Calculations on the (101) face of WPt3Cu2 (P4/mmm, No. 123) (5.4 Å film) with DFT (r2SCAN) yield a vacuum work function of 5.2 eV. With rVV10, we obtain for a 2D sheet of Re2SSe3 (P-1, No. 2) (2 layers) a calculated energy gap of 1.1 eV. With DFT (PBEsol), we obtain for the (110) face of MgZrCo2 (Fm-3m, No. 225) (8.6 Å film) a calculated energy gap of 0.0 eV. With hybrid DFT (HSE06), we obtain for Fe2Pd4Ni5 (C2/m, No. 12) (remark: doubtful: the cells may be in different spin or electronic states, so their differences needn't come from the stated change) a volume per atom of 13 A^3/atom. With r2SCAN+SOC, we obtain for PdCu4In (F-43m, No. 216) an average DOS within approximately ±0.4 eV of the Fermi level of 0.345 states/eV per atom. Calculations on a neutral In vacancy defect (Vac_{In}) (site 2 of 7) in In7NAs6 (R3m, No. 160) (42-atom cell, from the pure elements) with TM (remark: doubtful: it includes the strain energy of another functional's geometry) yield an energy of formation of 2.1 eV. With DFT (PBEsol), we obtain for the (110) face of Ti3Co2 (P4/mmm, No. 123) (4.2 Å film) (remark: doubtful: two programs disagree under PBEsol) an average DOS within approximately ±0.2 eV of the Fermi level of 1.046 states/eV per atom and a largest local magnetic moment (spin contribution) of 0.000 μB. Calculations on a neutral Al antisite on the Mo site (Al_{Mo}) (next to 4 Al, 2 Cu and 8 Mo) in Mo5CuAl2 (P-4m2, No. 115) (32-atom cell) with DFT (r2SCAN) yield an average DOS within approximately ±0.4 eV of the Fermi level of 0.566 states/eV per atom. Calculations on the (001) surface of Sr2Pd2In3 (C2/m) (20.9 Å film) with r2SCAN+D3(BJ)-ATM yield an E_surf of 1.0 J m-2. Calculations on the (110) face of Zr2FeIn (P4/mmm, No. 123) (11.1 Å film) with DFT (PBEsol) yield a ⟨dNN⟩ of 2.733 angstrom, a slab thickness between the outermost nuclei of 9.107 angstrom and a closest atom–atom distance of 2.495 angstrom. Calculations on Sn at the Ga position (Sn_{Ga}) in Ba3Ga2Ge2 (Immm, No. 71) (1 in 10) with DFT (r2SCAN) yield a cell parameter a of 4.338 angstrom, a lattice constant b of 5.105 angstrom, a c-axis length of 19.91 angstrom, an avg. dopant–NN distance (3 neighbors) of 2.717 angstrom and a lattice volume change on a per-atom basis of 0.845 %. With DFT-LDA, we obtain for HfTiV2Mo8 (Pmm2) an average DOS within approximately ±0.4 eV of the Fermi level of 1.040 states/eV per atom. Calculations on Zr3Ti3SiAs2 (P-62m) with DFT (PBEsol) yield an average DOS within approximately ±0.2 eV of the Fermi level of 0.405 states/eV per atom, a GH of 89.78 GPa, an E_VRH of 224.5 GPa, an elastic stiffness coefficient c11 of 263.4 GPa, an elastic stiffness coefficient c12 of 94.66 GPa and an elastic stiffness coefficient c13 of 98.45 GPa. With hybrid DFT (HSE06), we obtain for Se at the Br position (Se_{Br}) (2-fold site) in TlPbBr3 (Cmcm, No. 63) (1 in 18) (remark: doubtful) a largest local magnetic moment (spin contribution) of 0.772 μB. With hybrid DFT (HSE06), we obtain for a neutral Ge vacancy defect (Vac_{Ge}) (next to 7 Ge, 2 Si, 2 Ti and 3 W) in WTiSiGe3 (C2, No. 5) (36-atom cell, from the pure elements) (remark: doubtful: it includes the strain energy of another functional's geometry) an energy of formation of 0.9 eV. Calculations on CaCdC4N4S4 (C2, No. 5) with DFT (r2SCAN) yield a bulk modulus B of 15 GPa.